First-principles data

r2SCAN+rVV10 predicts that YFeB (P4/nmm) (remark: doubtful: it relaxed to a cell whose proportions differ from the given one's by over 8%) has a calculated energy gap of 0.00 eV.
vdW-DF-C09 predicts that RbAuF6 (R-3) has a calculated energy gap of 1.92 eV.
HSE gives Cd4MnS4Se (I-4) (antiferromagnetic order between adjacent (001) planes) a calculated energy gap of 2.26 eV.
HISS predicts that Pd2SbTe3 (P-3m1) has a calculated energy gap of 0.00 eV.
HSE gives CrIr2Ni9 (P4/mmm) a calculated energy gap of 0.00 eV.
HSE predicts that Na3PO4 (I-42m) (on the lattice of Ag3PO4) has a calculated energy gap of 5.32 eV.
DFT-LDA gives C2H7N3O2 (P-1) (under an applied pressure of 4 GPa) a calculated energy gap of 3.35 eV.
HSE predicts that plutonium disilicide (PuSi2) (P6/mmm) (remark: not the ground state) has a calculated energy gap of 0.00 eV.
HSE predicts that Mn6CN2 (P-31m) (at 10 GPa) has a calculated energy gap of 0.00 eV.
vdW-DF3-opt1 gives epsilon-titanium monoxide (biaxially strained by +0.75% in the (0001) plane) a calculated energy gap of 0.00 eV.
HSE06+D3 gives SnBr3 (R-3) a calculated energy gap of 3.29 eV.
HSEsol gives V3WC4 (P4/mmm) a calculated energy gap of 0.00 eV.